Compound  Symmetry  Case  Theory  Result
CuPd2In  #225  on the lattice of HfPd2In  OFR2  calculated energy gap 0.0 eV
SrInGa  #156  -  DFT-PBEsol  DOS within ~0.2 eV of EF 0.540 states/eV per atom; mean magnitude of the group velocity on the Fermi surface 5.924 10⁵ m/s; Voigt–Reuss–Hill shear modulus 17.00 GPa; VRH-averaged elastic modulus E 42.18 GPa; c11 96.83 GPa; c12 20.60 GPa
TeSO6  #148  -  DFT-r2SCAN  E_f -0.6 eV atom⁻¹
Sn3Pb3Si2  P3m1  +1% biaxial strain in the (0001) plane, other dimensions held  DFT-r2SCAN  lowest zone-center optical phonon frequency (negative if imaginary) 20.67 cm-1